First-principles data

When Bi2GeO5 [#36] is calculated with r²SCAN+rVV10, the electron density-of-states effective mass is 0.53 mₑ, the m*_DOS,h is 3.33 mₑ, the minimum CB to CB+1 separation ΔE_min around the CBM is 1.20 eV, the lightest principal electron mass is 0.39 mₑ, the effective electron mass mn* in the direction of largest mass is 1.02 mₑ and the energy separation between the CBM and the opposite-spin conduction band edge is 0.00 eV.